Formula  Case  Theory  Remark  Thermodynamic charge-state transition energy (+1/0) measured from the valence band top of amorphous ZrO$_2$ [eV]
oxygen vacancy near the a-ZrO$_2$/a-Al$_2$O$_3$ interface  z = 0.6 Å into amorphous ZrO$_2$, with z = 0 at interface 1  HISS  one site in one model; the same calculation in HSE06 missed its lab check  4.66